First-principles data

compound  symmetry  system  method  work function [eV]
Rb3Sc8S12  C2/m  (13-3) surface  r2SCAN+rVV10  2.8
NiAlSi(0001) slab  R3̄m  no spin  DFT (r2SCAN)  5.1